Formula & Symmetry & Functional & Average DOS within approximately ±0.4 eV of the Fermi level [states/eV per atom] & Spin polarization around the Fermi energy [%] & Polycrystalline shear modulus in the Voigt-Reuss-Hill approximation [GPa] & Aggregate Young's modulus Y (VRH) [GPa] & Maximum phonon frequency at Γ (simulation cell) [cm⁻¹] & Largest local magnetic moment (spin contribution) [Bohr magnetons] \\
\hline
Sr2Co6Al3Ga & P-6m2 & DFT (PBEsol) & 1.113 & -51.72 & 60.46 & 153.8 & 389.0 & 0.784 \\